Calculated properties

double perovskite Ca<sub>2</sub>ScSbO<sub>6</sub>, substitutional tungsten impurity at the antimony site (W<sub>Sb</sub>)
functional: r2SCAN with HSE06 band edges
remark: further charges may be stable
zero-phonon energy for hole capture at a centre of charge 0: 4.33 eV